{"formula": "CuAlSn2O6", "sg": "R3", "xc": "PBE", "cell volume per atom [A^3/atom]": 11.3}
{"formula": "Sn3SiO8", "sg": "Pmmm", "case": "under biaxial strain of +1% in the (010) plane", "xc": "rigid-ion Morse (force field)", "cell volume per atom [A^3/atom]": 11.2}